Relaxed structures from a DFT study of the reaction Cu(hfac)(cod)* → Cu(CF3C(O)CC(CF3)O)(cod)* + H* on Al-terminated θ-CuAl2(001) precovered with 1.6 hfac per nm²

They can include metastable forms and reference structures, such as a clean host or a free molecule. Learned potentials proposed many of the starting structures, and made any amorphous part.

A slab (Al80C15Cu30F18H3O6), relaxed in rev-vdW-DF2 with the first 60 atoms held:
152
Lattice="13.5152 0 0 0 13.5152 0 0 0 27.5" pbc="T T F"
Al 2.275 0.068 6
Al 5.474 0.428 6
Al 13.447 2.275 6
Al 3.131 2.635 6
Al 7.681 2.771 6
Al 10.88 3.131 6
Al 5.338 4.978 6
Al 8.537 5.338 6
Al 13.087 5.474 6
Al 2.771 5.834 6
Al 10.744 7.681 6
Al 0.428 8.041 6
Al 4.978 8.177 6
Al 8.177 8.537 6
Al 2.635 10.384 6
Al 5.834 10.744 6
Al 10.384 10.88 6
Al 0.068 11.24 6
Al 8.041 13.087 6
Al 11.24 13.447 6
Cu 0 0 7.218
Cu 9.461 1.352 7.218
Cu 5.406 2.703 7.218
Cu 1.352 4.055 7.218
Cu 10.812 5.406 7.218
Cu 6.758 6.758 7.218
Cu 2.703 8.109 7.218
Cu 12.164 9.461 7.218
Cu 8.109 10.812 7.218
Cu 4.055 12.164 7.218
Al 3.987 0.924 8.435
Al 7.186 1.284 8.435
Al 11.736 1.419 8.435
Al 1.419 1.779 8.435
Al 9.393 3.627 8.435
Al 12.591 3.987 8.435
Al 3.627 4.122 8.435
Al 6.826 4.482 8.435
Al 1.284 6.33 8.435
Al 4.482 6.69 8.435
Al 9.033 6.826 8.435
Al 12.232 7.186 8.435
Al 6.69 9.033 8.435
Al 9.889 9.393 8.435
Al 0.924 9.529 8.435
Al 4.122 9.889 8.435
Al 12.096 11.736 8.435
Al 1.779 12.096 8.435
Al 6.33 12.232 8.435
Al 9.529 12.591 8.435
Cu 0 0 9.653
Cu 9.461 1.352 9.653
Cu 5.406 2.703 9.653
Cu 1.352 4.055 9.653
Cu 10.812 5.406 9.653
Cu 6.758 6.758 9.653
Cu 2.703 8.109 9.653
Cu 12.164 9.461 9.653
Cu 8.109 10.812 9.653
Cu 4.055 12.164 9.653
Al 8.551 5.304 10.746
Al 2.282 0.1 10.848
Al 3.121 2.613 10.782
Al 7.715 2.785 10.76
Al 10.923 3.119 10.789
Al 13.105 5.491 10.825
Al 2.759 5.83 10.786
Al 10.796 7.671 10.841
Al 4.983 8.212 10.776
Al 8.224 8.519 10.759
Al 2.635 10.378 10.837
Al 10.438 10.957 10.802
Al 0.103 11.22 10.753
Al 7.951 13.117 10.785
Al 11.302 0.013 10.941
Al 5.385 0.446 10.941
Al 5.307 4.954 10.852
Al 0.428 8.022 10.924
Al 5.815 10.766 10.865
Al 13.461 2.262 10.955
Cu 9.495 1.331 12.137
Cu 5.464 2.707 12.145
Cu 1.316 4.043 12.136
Cu 10.784 5.439 12.054
Cu 6.751 6.659 12.098
Cu 4.014 12.203 12.117
Cu 0.046 13.513 12.103
Cu 2.708 8.137 12.17
Cu 12.138 9.396 12.172
Cu 8.091 10.879 12.169
Al 7.211 1.195 13.012
Al 7.224 4.36 13.004
Al 6.668 8.918 12.993
Al 9.765 9.319 13.002
Al 9.679 12.547 13.006
Al 3.629 3.997 13.132
Al 4.532 6.633 13.076
Al 8.964 6.792 13.087
Al 1.75 11.912 13.078
Al 4.179 9.91 13.204
Al 12.488 11.598 13.23
Al 1.477 1.787 13.305
Al 9.823 3.519 13.285
Al 12.606 4.336 13.295
Al 6.198 11.893 13.346
Al 4.017 0.987 13.425
Al 1.915 6.118 13.36
Al 0.837 9.343 13.376
Al 11.918 1.52 13.54
Al 11.656 7.261 13.563
O 12.846 5.997 14.285
O 11.091 12.302 14.264
O 6.514 13.464 14.283
O 0.17 1.736 14.722
O 5.273 10.98 14.703
C 0.586 6.479 14.871
C 11.448 0.063 14.989
C 5.34 0.473 15.037
O 11.638 8.145 15.222
F 9.065 0.092 15.316
F 6.859 2.318 15.274
C 0.501 7.952 15.267
C 0.133 0.834 15.724
C 12.79 8.477 15.699
C 4.702 11.647 15.75
H 1.379 8.285 15.832
C 12.663 13.434 15.84
C 10.28 0.305 15.938
C 5.897 1.575 15.936
F 0.812 4.325 15.867
C 4.705 12.979 15.915
C 0.814 5.662 16.14
F 3.24 9.818 16.075
F 2.329 1.525 16.343
F 4.939 2.436 16.337
F 10.276 1.579 16.391
F 11.725 10.419 16.583
F 2.016 5.963 16.693
C 4.089 10.691 16.734
H 12.673 12.745 16.685
C 1.162 1.017 16.821
C 12.734 9.548 16.792
H 4.196 13.373 16.795
F 0.372 10.256 16.872
F 10.259 13.008 17.024
F 6.516 1.116 17.051
F 13.382 5.859 17.092
F 5.025 9.911 17.325
F 1.444 13.371 17.45
F 3.376 11.295 17.696
F 0.709 1.89 17.752
F 12.529 8.958 17.991
